Calculated properties

According to r2SCAN, GaIn4As3P2 in R3m (at 2 GPa) has a lattice parameter a of 4.156 angstrom, a lattice constant c of 51.14 angstrom, a ρ of 5.312 g/cm3, a mean nearest-neighbour (NN) spacing of 2.523 angstrom, a shortest Ga–X distance (X in the first shell) of 2.429 angstrom and a longest Ga–neighbour distance in the first coordination sphere of 2.488 angstrom.